ordered CdTe$_{0.75}$Se$_{0.25}$ (space group Pmm2, No. 25)
functional: r2SCAN+rVV10
formation energy from the elements: -0.56 eV atom⁻¹

BaSnO$_{3}$ (space group R$\bar{3}$, No. 148)
functional: r2SCAN meta-GGA
formation energy from the elements: -2.35 eV atom⁻¹

Y$_{2}$ZrN$_{3}$ (space group P$\bar{3}$m1, No. 164)
functional: r2SCAN meta-GGA
formation energy from the elements: -1.97 eV atom⁻¹

K$_{2}$GeSe$_{3}$ (space group P$\bar{1}$, No. 2)
functional: r2SCAN meta-GGA
formation energy from the elements: -1.02 eV atom⁻¹

Ta$_{4}$SiC$_{2}$ (space group P6$_{3}$/mmc, No. 194)
functional: r2SCAN meta-GGA
formation energy from the elements: -0.62 eV atom⁻¹

Sc6SeO12 (space group R-3)
functional: r2SCAN meta-GGA
formation energy from the elements: -3.20 eV atom⁻¹

MoPd$_{4}$ (space group R$\bar{3}$m, No. 166)
functional: r2SCAN meta-GGA
formation energy from the elements: -0.02 eV atom⁻¹

YAsO$_{3}$ (space group R3m, No. 160)
functional: r2SCAN meta-GGA
formation energy from the elements: -2.58 eV atom⁻¹

Y$_{2}$CuAg (space group P4/mmm, No. 123)
functional: r2SCAN meta-GGA
formation energy from the elements: -0.27 eV atom⁻¹

kappa-phase Zr$_{9}$Mo$_{4}$O$_{3}$
functional: r2SCAN meta-GGA
formation energy from the elements: -1.18 eV atom⁻¹

L12 HoAl$_{3}$
functional: r2SCAN meta-GGA
formation energy from the elements: -0.45 eV atom⁻¹

ordered CaSn$_{0.0625}$Ge$_{0.9375}$N$_{2}$ (space group I$\bar{4}$, No. 82)
functional: r2SCANh
formation energy from the elements: -0.78 eV atom⁻¹

Tl$_{23}$AgMg$_{4}$Cl$_{32}$ (space group Cmmm, No. 65)
functional: HSEsol
formation energy from the elements: -1.20 eV atom⁻¹

Ho$_{3}$Te$_{2}$ (space group Pnma, No. 62)
functional: r2SCAN meta-GGA
formation energy from the elements: -1.22 eV atom⁻¹

AgIn$_{2}$AsS$_{2}$ (space group I$\bar{4}$m2, No. 119)
functional: r2SCAN+rVV10
formation energy from the elements: -0.46 eV atom⁻¹

As$_{2}$Te$_{2}$Se (space group R$\bar{3}$m, No. 166)
functional: vdW-DF3-opt2
formation energy from the elements: -0.06 eV atom⁻¹